r2SCAN predicts that an O atom (bonded to 3 Zn; 2.82 Å from the defect) at an O vacancy holding one H (charge +1; as H on metal; the missing O was bonded to 1 Ga and 3 Zn; nearest metals Ga at 1.8 Å, Zn at 2.0 Å, Zn at 2.5 Å, Zn at 2.7 Å and Ga at 3.2 Å) in amorphous Ga-Zn oxide (Ga:Zn = 1:5) (remark: not checked against measurements; a learned potential made the glass; without the cell's charged background, about 0.2 eV higher per unit of positive charge; with the core hole its sign may differ) has an initial-state chemical shift of the O 1s binding energy from its mean in the defect-free film of -0.13 eV and an initial-state chemical shift of the O 1s XPS binding energy from the same atom's defect-free value of 0.06 eV.